Simulation summary

r²SCAN+D4 gives La2CI2 (R-3m) a lowest optical vibration at Γ of -124 cm⁻¹ and a highest vibration at Γ, with the longitudinal shift of 451 cm⁻¹.